DFT results

When ZnAs(100) covered by TmIn$_{3}$(100) is calculated with r²SCAN+rVV10 (remark: this method failed a lab check: work of separation), the separation work is 1.43 J/m².